Task: estimate the r2SCAN result for a neutral Sr vacancy (V(Sr)) in Sr2Rh4PdSb3 in P-4m2 (calculated in a cell of 30 atoms).
Answer: average outward breathing displacement of the defect's nearest neighbours -0.019 Å and max. displacement of host atoms 0.106 Å

Q: What does rev-vdW-DF2 give for a neutral Mo vacancy (V(Mo)) in WMoO4 in P-6m2 (biaxially strained by +2% in the (0001) plane, cell of 24 atoms)?
A: The average outward breathing displacement of the defect's nearest neighbours is 0.123 Å and the max. displacement of host atoms is 0.164 Å.

Task: estimate the r2SCAN result for a neutral Mg vacancy (V(Mg)) (next to 12 Mg) in Mg7Al in I4/mmm (calculated in a cell of 40 atoms).
Answer: average outward breathing displacement of the defect's nearest neighbours -0.024 Å and max. displacement of host atoms 0.085 Å

Q: What does r2SCAN give for a neutral Ba vacancy (V(Ba)) (8-fold site) in Ba3GaO5 in I4/mcm (calculated in a cell of 36 atoms)?
A: The average outward breathing displacement of the defect's nearest neighbours is 0.180 Å and the max. displacement of host atoms is 0.222 Å.

Task: estimate the r2SCAN result for a neutral Ir vacancy (V(Ir)) (site 2 of 3) in Sc6Ir5Pt in Cmmm (calculated in a cell of 36 atoms).
Answer: average outward breathing displacement of the defect's nearest neighbours -0.025 Å and max. displacement of host atoms 0.057 Å

Q: What does r2SCAN give for a neutral Pt vacancy (V(Pt)) (next to 6 Pt, 1 Sc and 7 Y) in Y5ScPt6 in C2/m (calculated in a cell of 24 atoms)?
A: The average outward breathing displacement of the defect's nearest neighbours is -0.020 Å and the max. displacement of host atoms is 0.103 Å.

Task: estimate the PBEsol result for a neutral Al-on-P antisite defect (Al(P)) (site 5 of 7) in InGaAl5P7 in R3m (calculated in a cell of 42 atoms).
Answer: average outward breathing displacement of the defect's nearest neighbours 0.147 Å and max. displacement of host atoms 0.159 Å

Q: What does r2SCAN give for a neutral S vacancy (site 1 of 2) in Cu2CdSnS3Se in Cm (32-atom cell)?
A: The average outward breathing displacement of the defect's nearest neighbours is 0.180 Å and the max. displacement of host atoms is 0.686 Å.

Q: What does r2SCAN give for a neutral P-on-N antisite defect (P(N)) (site 2 of 2) in In6N2PAs3 in P1 (calculated in a cell of 24 atoms)?
A: The average outward breathing displacement of the defect's nearest neighbours is 0.259 Å and the max. displacement of host atoms is 0.415 Å.

Task: estimate the r2SCAN result for a neutral In-on-Sb antisite defect (In(Sb)) in InAu2Sb in P-6m2 (calculated in a cell of 32 atoms).
Answer: average outward breathing displacement of the defect's nearest neighbours -0.007 Å and max. displacement of host atoms 0.034 Å

Task: estimate the HSE06 result for a neutral Ge-on-Zr antisite in Zr2TiGeO8 in C2/m (36-atom cell).
Answer: average outward breathing displacement of the defect's nearest neighbours -0.147 Å and max. displacement of host atoms 0.173 Å

Task: estimate the r2SCAN result for a neutral Si vacancy (V(Si)) (9-fold site) in Zr3MoSi2 in Pmc21 (calculated in a cell of 24 atoms).
Answer: average outward breathing displacement of the defect's nearest neighbours -0.029 Å and max. displacement of host atoms 0.375 Å

Task: estimate the r2SCAN result for a neutral P-on-Al antisite defect (P(Al)) (site 1 of 2) in Ga4Al2PAs5 in P1 (calculated in a cell of 24 atoms).
Answer: average outward breathing displacement of the defect's nearest neighbours 0.010 Å and max. displacement of host atoms 0.089 Å

Q: What does r2SCAN give for a neutral Ni vacancy in Ni2H in P-3m1 (27-atom cell)?
A: The average outward breathing displacement of the defect's nearest neighbours is 0.009 Å and the max. displacement of host atoms is 0.052 Å.

Q: What does r2SCAN give for a neutral Pd vacancy (V(Pd)) (site 2 of 4) in Pd9AgZn2 in P4/mmm (calculated in a cell of 48 atoms)?
A: The average outward breathing displacement of the defect's nearest neighbours is -0.060 Å and the max. displacement of host atoms is 0.126 Å.

Q: What does r2SCAN give for a neutral Pt-on-Au antisite defect (Pt(Au)) in Pt6AuIn in P4/mmm (calculated in a cell of 32 atoms)?
A: The average outward breathing displacement of the defect's nearest neighbours is -0.022 Å and the max. displacement of host atoms is 0.024 Å.

Q: What does r2SCAN give for a neutral Zn vacancy (V(Zn)) (site 5 of 5) in CdZn5Te6 in P3m1 (calculated in a cell of 36 atoms)?
A: The average outward breathing displacement of the defect's nearest neighbours is -0.115 Å and the max. displacement of host atoms is 0.125 Å.

Q: What does r2SCAN give for a neutral C vacancy (V(C)) (site 4 of 4) in WMo3C2 in P2 (calculated in a cell of 24 atoms)?
A: The average outward breathing displacement of the defect's nearest neighbours is -0.046 Å and the max. displacement of host atoms is 0.063 Å.

Task: estimate the r2SCAN result for a neutral Zr-on-Mg antisite defect (Zr(Mg)) in Li2MgZrSe4 in P2/m (calculated in a cell of 32 atoms).
Answer: average outward breathing displacement of the defect's nearest neighbours -0.017 Å and max. displacement of host atoms 0.118 Å

Q: What does r2SCAN give for a neutral Si vacancy (V(Si)) in LuCu2Si2 in I4/mmm (calculated in a cell of 25 atoms)?
A: The average outward breathing displacement of the defect's nearest neighbours is -0.107 Å and the max. displacement of host atoms is 0.221 Å.

Task: estimate the r2SCAN result for a neutral Al-on-As antisite defect (Al(As)) (site 7 of 7) in In3Al5PAs7 in Pm (calculated in a cell of 32 atoms).
Answer: average outward breathing displacement of the defect's nearest neighbours 0.075 Å and max. displacement of host atoms 0.174 Å

Q: What does r2SCAN give for a neutral C vacancy (V(C)) (site 3 of 4) in TaNbC2 in P2/m (calculated in a cell of 24 atoms)?
A: The average outward breathing displacement of the defect's nearest neighbours is 0.055 Å and the max. displacement of host atoms is 0.072 Å.

Task: estimate the r2SCAN result for a neutral Te vacancy in MgCd4S3Te2 in I-4m2 (30-atom cell).
Answer: average outward breathing displacement of the defect's nearest neighbours -0.182 Å and max. displacement of host atoms 0.790 Å

Task: estimate the r2SCAN result for a neutral Cr vacancy (V(Cr)) (4-fold site) in RbCrCl3 in P-1 (calculated in a cell of 30 atoms) (remark: not the ground state).
Answer: average outward breathing displacement of the defect's nearest neighbours 0.291 Å and max. displacement of host atoms 0.510 Å